DFT results

compound	symmetry	method	lattice constant a [Å]	lattice constant b [Å]	lattice constant c [Å]	density [g/cm³]	mean distance to the nearest neighbour [Å]	β of the conventional cell [°]
ordered Mg0.4Zn0.6Se0.6Te0.4	#8	hybrid DFT (HSE06)	14.05	4.224	10.40	4.570	2.531	119.8